DFT-r2SCAN predicts that Cr2TaZrC4 [P2/m] (on the lattice of Cr2TaNbC4) has an average nearest-neighbour interatomic distance of 2.130 angstrom and a Zr-site bond length averaged over the 6 nearest neighbours of 2.248 angstrom.
r²SCAN+D3(BJ) predicts that HfTa2S2Se4 [P3m1] (+4.5% biaxial strain in the (0001) plane, other dimensions held) has an average nearest-neighbour interatomic distance of 2.625 angstrom, a minimum first-shell distance around S of 2.592 angstrom and a first-shell S bond distance (max.) of 2.592 angstrom.